Calculated properties

Within BEEF-vdW, the Rh-Ti-Al compound RhTi4Al5 (space group P4/mmm, #123) (remark: without LO-TO splitting) is found to have a highest-frequency Γ mode without LO–TO splitting of 345 cm⁻¹.
the Ta-W-Ru compound TaW2Ru (space group Fm-3m, #225) was studied in PBEsol (remark: without LO-TO splitting), where its highest-frequency Γ mode without LO–TO splitting equals 194 cm⁻¹.
Within PBEsol, MgSiB4 (space group P6/mmm, #191) (remark: without LO-TO splitting) is found to have a highest-frequency Γ mode without LO–TO splitting of 936 cm⁻¹.
Within PBEsol+SOC, the rhodium gold germanide Rh2AuGe (space group Fm-3m, #225) (remark: without LO-TO splitting) is found to have a highest-frequency Γ mode without LO–TO splitting of 191 cm⁻¹.
Within MACE-MPA-0 (machine-learned potential), the Mg-Ta-Ru-Ir compound MgTaRuIr (space group F-43m, #216) (remark: without LO-TO splitting) is found to have a highest-frequency Γ mode without LO–TO splitting of 330 cm⁻¹.
Within PBEsol, K5HCl4 (space group R-3m, #166) (remark: without LO-TO splitting) is found to have a highest-frequency Γ mode without LO–TO splitting of 647 cm⁻¹.
Within MACE-MPA-0 (machine-learned potential), α-NbO2 (space group I41/a, #88) (ε_biax = -1% in the (001) plane) (remark: without LO-TO splitting) is found to have a highest-frequency Γ mode without LO–TO splitting of 648 cm⁻¹.
GaIn5P3Sb3 (space group P3m1, #156) was studied in PET-MAD-S 1.6 (machine-learned potential) (remark: without LO-TO splitting), where its highest-frequency Γ mode without LO–TO splitting equals 338 cm⁻¹.